First-principles data

1. gaseous Sb(NMe2)2⁻, singlet, anion of: bis(dimethylamido)antimony: ωB97X-D3(BJ) Sb-N distance (center to ligand) 2.090 Å, N-Sb-N angle 100 degrees